FeIr2Cu intermetallic (C2/m, #12) by r2SCAN+SOC → magnetocrystalline anisotropy constant 2.07 MJ/m³, magnetic anisotropy energy (MAE) 0.69 meV per magnetic atom
rubidium lead vanadium bromide RbPbVBr6 (C2, #5) by r2SCAN+SOC → magnetocrystalline anisotropy constant 0.012 MJ/m³, magnetic anisotropy energy (MAE) 0.025 meV per magnetic atom
Ba2PbIrO6 (C2/m) by r2SCAN+SOC → magnetocrystalline anisotropy constant 2.10 MJ/m³, magnetic anisotropy energy (MAE) 2.1 meV per magnetic atom
HfCoRh2 intermetallic (P4/mmm, #123) by r2SCAN+SOC → magnetocrystalline anisotropy constant 0.18 MJ/m³, magnetic anisotropy energy (MAE) 0.066 meV per magnetic atom
Mn2Ru4GaGe (R-3m) by r2SCAN+SOC → magnetocrystalline anisotropy constant 0.88 MJ/m³, magnetic anisotropy energy (MAE) 0.29 meV per magnetic atom
LiNbO3-type manganese metastannate by r2SCAN+SOC → magnetocrystalline anisotropy constant -0.048 MJ/m³, magnetic anisotropy energy (MAE) -0.018 meV per magnetic atom
FeNiCu (P4/nmm) by r2SCAN+SOC → magnetocrystalline anisotropy constant -1.29 MJ/m³, magnetic anisotropy energy (MAE) -0.14 meV per magnetic atom
YMn3(BO3)4 (R3, #146) by r2SCAN+SOC → magnetocrystalline anisotropy constant 0.17 MJ/m³, magnetic anisotropy energy (MAE) 0.071 meV per magnetic atom, anisotropy field 0.61 T, hardness parameter κ 0.66, theoretical maximum energy product 99 kJ/m³
Sc6Fe2In intermetallic (Immm, #71) by r2SCAN+SOC → magnetocrystalline anisotropy constant 0.022 MJ/m³, magnetic anisotropy energy (MAE) 0.013 meV per magnetic atom
Ni6Cu5Al intermetallic (Immm, #71) by r2SCAN+SOC → magnetocrystalline anisotropy constant 0.022 MJ/m³, magnetic anisotropy energy (MAE) 0.0030 meV per magnetic atom
ordered Fe7Ga0.5Al0.5 (Cmmm, #65) by r2SCAN+SOC → magnetocrystalline anisotropy constant 0.076 MJ/m³, magnetic anisotropy energy (MAE) 0.0065 meV per magnetic atom, anisotropy field 0.087 T, hardness parameter κ 0.14, theoretical maximum energy product 146 kJ/m³
Fe4Pd4Pt intermetallic (I4/mmm, #139) by r2SCAN+SOC → magnetocrystalline anisotropy constant 0.90 MJ/m³, magnetic anisotropy energy (MAE) 0.18 meV per magnetic atom, anisotropy field 1.7 T, hardness parameter κ 0.79, theoretical maximum energy product 362 kJ/m³
Ti3CoPd2 intermetallic (P4/mmm, #123) by r2SCAN+SOC → magnetocrystalline anisotropy constant -0.17 MJ/m³, magnetic anisotropy energy (MAE) -0.046 meV per magnetic atom
FeIr3 intermetallic (I4/mmm, #139) by r2SCAN+SOC → magnetocrystalline anisotropy constant -11.9 MJ/m³
Ni2ZrSi (P63/mmc) by r2SCAN+SOC → magnetocrystalline anisotropy constant -0.11 MJ/m³, magnetic anisotropy energy (MAE) -0.019 meV per magnetic atom
manganese gallium tungsten oxide MnGa2WO8 (Cmmm, #65) by r2SCAN+SOC → magnetocrystalline anisotropy constant 0.046 MJ/m³, magnetic anisotropy energy (MAE) 0.035 meV per magnetic atom
LaCo4 intermetallic (I4/mmm, #139) by r2SCAN+SOC → magnetocrystalline anisotropy constant 0.95 MJ/m³, magnetic anisotropy energy (MAE) 0.12 meV per magnetic atom, anisotropy field 2.5 T, hardness parameter κ 1.14, theoretical maximum energy product 185 kJ/m³
BaFe2Ga9 intermetallic (P6/mmm, #191) by r2SCAN+SOC → magnetocrystalline anisotropy constant 0.52 MJ/m³, magnetic anisotropy energy (MAE) 0.35 meV per magnetic atom
CrCoPt2 intermetallic (I4/mmm, #139) by r2SCAN+SOC → magnetocrystalline anisotropy constant 4.17 MJ/m³, magnetic anisotropy energy (MAE) 0.72 meV per magnetic atom
NaGeVSe3 (P21/m, #11) by r2SCAN+SOC → magnetocrystalline anisotropy constant 0.091 MJ/m³, magnetic anisotropy energy (MAE) 0.077 meV per magnetic atom
calcium zirconium iron silicide CaZrFe4Si4 (P4/mmm, #123) by r2SCAN+SOC → magnetocrystalline anisotropy constant -0.29 MJ/m³, magnetic anisotropy energy (MAE) -0.067 meV per magnetic atom
Sr3RhO6 (C2/m) by r2SCAN+SOC → magnetocrystalline anisotropy constant 0.15 MJ/m³, magnetic anisotropy energy (MAE) 0.13 meV per magnetic atom
NiRhIr6 (P4/mmm) by r2SCAN+SOC → magnetocrystalline anisotropy constant -1.05 MJ/m³, magnetic anisotropy energy (MAE) -0.72 meV per magnetic atom
YFe2Al2B (P4/mmm) by r2SCAN+SOC → magnetocrystalline anisotropy constant 0.052 MJ/m³, magnetic anisotropy energy (MAE) 0.014 meV per magnetic atom
Ta4Co4Ir5 intermetallic (I4/m, #87) by r2SCAN+SOC → magnetocrystalline anisotropy constant 0.40 MJ/m³, magnetic anisotropy energy (MAE) 0.12 meV per magnetic atom, anisotropy field 2.6 T, hardness parameter κ 1.83, theoretical maximum energy product 30 kJ/m³
MnNiPtAl intermetallic (I-4m2, #119) by r2SCAN+SOC → magnetocrystalline anisotropy constant -0.11 MJ/m³, magnetic anisotropy energy (MAE) -0.019 meV per magnetic atom
ScCoGa intermetallic (C2/m, #12) by r2SCAN+SOC → magnetocrystalline anisotropy constant 0.16 MJ/m³, magnetic anisotropy energy (MAE) 0.046 meV per magnetic atom
MgCrIn5 intermetallic (P4/mmm, #123) by r2SCAN+SOC → magnetocrystalline anisotropy constant 0.090 MJ/m³, magnetic anisotropy energy (MAE) 0.094 meV per magnetic atom
Zr6Co5Rh (Cmmm) by r2SCAN+SOC → magnetocrystalline anisotropy constant 0.0023 MJ/m³, magnetic anisotropy energy (MAE) 0.0006 meV per magnetic atom
titanium nickel boride TiNiB3 (Cmcm, #63) by r2SCAN+SOC → magnetocrystalline anisotropy constant 0.20 MJ/m³, magnetic anisotropy energy (MAE) 0.053 meV per magnetic atom
Mg2FeAsO6 (R3, #146) by r2SCAN+SOC → magnetocrystalline anisotropy constant 0.026 MJ/m³, magnetic anisotropy energy (MAE) 0.016 meV per magnetic atom
MoNi5Pt6 intermetallic (Immm, #71) by r2SCAN+SOC → magnetocrystalline anisotropy constant 0.085 MJ/m³, magnetic anisotropy energy (MAE) 0.028 meV per magnetic atom